PBEsol gives the point defect Zn(Fe) in Heusler Co2FeSi (1 in 8) a DOS near EF (about ±0.4 eV) of 0.966 states/eV per atom, a near-EF spin polarization of -60.84 %, a net spin magnetization integrated over the cell of 38.7 μB and a maximum local spin moment of 2.756 μB.

GAM gives Fe3B4 (010) [No. 71] (5.9 Å film) a DOS near EF (about ±0.2 eV) of 0.574 states/eV per atom, a near-EF spin polarization of -49.40 % and a maximum local spin moment of 1.846 μB.

HISS predicts that Sc3GeTe2 (001) [No. 70] (18.0 Å film) has a work function of 3.62 eV.

PBEsol gives Sc2IrCoGa4 [No. 38] an incompressibility of 127 GPa.

PET-MAD-S 1.6 (machine-learned potential) gives NbAuAl [No. 107] an incompressibility of 146 GPa.

r2SCAN predicts that the point defect H(i)[0] in YScAs2O8 [No. 119] (36-atom cell) has a net spin magnetization integrated over the cell of 1 μB and a maximum local spin moment of 0.205 μB.

When Al2O3 (phase not stated) is measured, the electron affinity is 1.92 eV. HSEsol predicts that Al2O3 (100) [No. 36] (19.4 Å film) has a conduction band minimum below the vacuum level of 6.46 eV.

mBEEF gives Hg substituting for Al (next to 5 Al and 6 Cu) in eta2-AlCu [C2/m] (1 in 15) (remark: doubtful: it includes the strain energy of another functional's geometry) a substitution energy E_sub of 0.81 eV.

r2SCAN predicts that Ba3Cu6SiGe2 [No. 12] has an incompressibility of 61 GPa.

GAM predicts that Sb substituting for Zn (site 2 of 2) in Cd2Hg3Zn3Te8 [P-4] (1 in 6) (remark: doubtful) has a substitution energy E_sub of 1.31 eV.

When undoped SiO2 (α-quartz, P3121) is measured, the band gap is 8.9 eV. GW (G₀W₀@r2SCAN) gives the point defect Se(O) (site 8 of 8) in SiO2 [No. 1] (1 in 40) a computed widest gap in the density of states around EF of 7.643 eV and a computed gap between the highest occupied and lowest unoccupied levels of 7.643 eV.

PBEsol+D3(BJ) gives CaMgAuAl [No. 12] a DOS near EF (about ±0.2 eV) of 0.452 states/eV per atom.

r2SCAN+D3(BJ) gives In3Al2Sb5 (100) [No. 119] (4.5 Å film) a computed bandgap energy of 1.31 eV.

r2SCAN predicts that the point defect Vac(As)[0] (site 2 of 4) in In6PAs4Sb [No. 156] (36-atom cell, from the pure elements) (remark: doubtful) has a formation energy E_f of 2.87 eV.

Stillinger-Weber (force field) gives Cd2HgS2Te [No. 119] a Hill-averaged shear modulus GH of 25.38 GPa, an E_VRH of 65.94 GPa, a C11 of 85.56 GPa, a C12 of 32.90 GPa, a C13 of 42.99 GPa and a C33 of 83.82 GPa.

optPBE-vdW predicts that Nb4SnAuC2 [No. 12] has a DOS near EF (about ±0.4 eV) of 0.412 states/eV per atom.